Computed values

The Y–Ga complex (YAl–GaAl) in AlN (charge +1, spin 1/2, about C1 symmetry, nucleus: Al with 4 N at 1.85 to 1.91 Å, 1.91 Å from the atom with the most spin) was studied in HSE06, where its quadrupole coupling eQVzz/h of ²⁷Al equals 7.78 MHz, its field-gradient asymmetry η equals 0.65, its net spin on the atom (in its Voronoi cell) equals -0.006 electrons, its net s spin on the atom (in its PAW sphere) equals -0.003 electrons, its net p spin on the atom (in its PAW sphere) equals -0.005 electrons and its net d spin on the atom (in its PAW sphere) equals 0.003 electrons.